{"compound": "gaseous BCl2(Me-amd)", "system": "name: dichloro(N,N'-dimethylacetamidinato)borane", "method": "G0W0@ωB97X-D3(BJ)//ωB97X-D3(BJ)", "remark": "not checked against measurements", "IE of occupied level 17, numbered from the top with degenerate levels merged [eV]": 21.9, "IE of occupied level 18, numbered from the top with degenerate levels merged [eV]": 23.9, "IE of occupied level 19, numbered from the top with degenerate levels merged [eV]": 24.2, "IE of occupied level 20, numbered from the top with degenerate levels merged [eV]": 24.8, "IE of occupied level 21, numbered from the top with degenerate levels merged [eV]": 24.8, "IE of occupied level 22, numbered from the top with degenerate levels merged [eV]": 27.5}
{"compound": "monoclinic Ga₂O₃", "system": "complex formed by Zr on the Ga site and Ca on the Ga site, ground-state configuration in each charge state", "method": "DD-r2SCAN", "remark": "not checked against measurements", "charge-state +1 relaxation volume, Fermi level pinned to the valence band edge [Å³]": 22.0, "charge-state +1 relaxation volume, Fermi level pinned to the conduction band edge [Å³]": 29.2}